{"formula": "Pd8Au3", "case": "(100) film, slab thickness ca. 8 Å, Miller indices {510} referred to the underlying cubic lattice", "xc": "PBEsol", "unit-cell parameter a [angstrom]": 3.922, "lattice parameter b [angstrom]": 10.03, "mean nearest-neighbor separation [angstrom]": 2.712, "thickness between the outermost atoms [angstrom]": 7.794}
{"formula": "tetragonal Ta6VRu", "sg": "I4/mmm, tetragonal", "case": "W substitutional on vanadium, site fraction 1/4", "xc": "vdW-DF3-opt1", "remark": "doubtful: it includes the strain energy of another functional's geometry", "energy of substitution [eV]": -0.2}
{"formula": "tetragonal La5Ag4Cu", "sg": "P4/mmm, tetragonal", "case": "(101) surface plane, film thickness 3.6 Å", "xc": "HSE06", "vacuum work function [eV]": 3.2}
{"formula": "rhombohedral Rb4BeP2", "sg": "R-3m, rhombohedral", "xc": "mBEEF", "direction-averaged hole mass mh (harmonic mean) [m_0]": 2.218}
{"formula": "tetragonal Sr2Mg2SiGe", "sg": "P4mm, tetragonal", "case": "neutral Sr vacancy (next to 4 Ge, 4 Mg and 1 Si), supercell of 24 atoms", "xc": "r2SCAN", "density of states within about 0.4 eV of the Fermi energy [states/eV per atom]": 0.347}
{"formula": "Ta7V6", "sg": "R-3m", "xc": "r2SCAN", "atomic volume [Å³ per atom]": 16}
{"formula": "K2NaScF6", "case": "(100) film, approximately 12 Å thick, with Cl on the outermost F sites", "xc": "HSE06", "computed band gap [eV]": 5.8}
{"formula": "IrGaAl4", "sg": "I41/amd", "xc": "PBEsol", "computed band gap [eV]": 0.0}
{"formula": "tetragonal YFe2BSi", "sg": "I4mm, tetragonal", "case": "(100) surface plane, film thickness 7.4 Å", "xc": "HSE06", "remark": "doubtful: it includes the strain energy of another functional's geometry", "E_surf [J/m^2]": 1.9}
{"formula": "orthorhombic Al6P2As3Sb", "sg": "Pmm2, orthorhombic", "xc": "LAK", "remark": "doubtful: it includes the strain energy of another functional's geometry", "E_f [eV atom⁻¹]": -0.6}
{"formula": "AgBiF4", "sg": "I41md", "case": "(110) surface, 10.8 Å film", "xc": "HLE17", "electron affinity χ [eV]": 4.5}
{"formula": "orthorhombic dibarium silicide", "sg": "Pnma, orthorhombic", "case": "(001) surface plane, film thickness 14.9 Å", "xc": "HSE12s", "ionization energy [eV]": 2.1}
{"formula": "tetragonal SrMgGaGe2", "sg": "I-4m2, tetragonal", "case": "(100) surface plane, film thickness 4.3 Å", "xc": "PBEsol", "mean nearest-neighbor separation [angstrom]": 2.741, "slab thickness between the outermost nuclei [angstrom]": 3.133, "minimum nearest-neighbour distance [angstrom]": 2.616}
{"formula": "tetragonal YFeSi", "sg": "P4/nmm, tetragonal", "case": "(100) surface plane, film thickness 6.0 Å", "xc": "PBEsol+SOC", "E_surf [J/m^2]": 1.9}
{"formula": "tetragonal MgLa2Y", "sg": "P4mm, tetragonal", "case": "neutral La antisite on the Mg site, supercell of 32 atoms", "xc": "r2SCAN", "density of states within about 0.4 eV of the Fermi energy [states/eV per atom]": 1.275}
{"formula": "SrNiH6", "sg": "R-3m", "case": "(11-20) surface, 7.0 Å film", "xc": "HSEsol+SOC", "computed minimum direct energy gap [eV]": 2.821}
{"formula": "trigonal TaNbW2Se8", "sg": "P3m1, trigonal", "xc": "GFN1-xTB (tight binding)", "density of states within about 0.4 eV of the Fermi energy [states/eV per atom]": 0.546}
{"formula": "Cs2PtHgBr6", "sg": "I4/mmm", "case": "(100) surface, 15.6 Å film", "xc": "SCAN+rVV10", "ionization energy [eV]": 5.8}
{"formula": "monoclinic Sr2AlGeP", "sg": "P21/m, monoclinic", "case": "Bi substitutional on Ge, site fraction 1/8", "xc": "LDA", "computed widest band gap in the vicinity of the Fermi level [eV]": 0.222, "computed ε(lowest unoccupied) − ε(highest occupied) [eV]": 0.000}
{"formula": "L12 NbRh3", "case": "Cu substitutional on Rh, 16.7% Cu substitution", "xc": "r2SCAN", "density of states within about 0.4 eV of the Fermi energy [states/eV per atom]": 0.523}
{"formula": "orthorhombic TlFeBr3", "sg": "Pnma, orthorhombic", "case": "(010) surface plane, film thickness 5.7 Å", "xc": "HSE06", "remark": "doubtful: it includes the strain energy of another functional's geometry", "E_surf [J/m^2]": 0.2}
{"formula": "monoclinic In3Ga2P4Sb", "sg": "Cm, monoclinic", "case": "(010) surface plane, film thickness 6.2 Å", "xc": "r2SCAN", "ionization energy [eV]": 5.4}
{"formula": "Ta2W2MoS10", "case": "neutral S vacancy (next to 1 Ta and 2 W) in a sheet, 30-site supercell, all Δμ = 0 relative to the elemental phases", "xc": "HSE06", "remark": "doubtful: it includes the strain energy of another functional's geometry", "formation enthalpy [eV]": 3.4}
{"formula": "Ca8As5S", "sg": "I-4", "case": "neutral As vacancy (site 2 of 2), 28-atom cell, from the pure elements", "xc": "LDA", "remark": "doubtful: it includes the strain energy of another functional's geometry", "formation enthalpy [eV]": 1.7}